Simulation summary

MS-B86bl run on V8Ga4B3C [No. 160] (remark: doubtful: it includes the strain energy of another functional's geometry) finished: mixing energy relative to V2GaC and V2GaB in the R3m structure = -8.277 meV per atom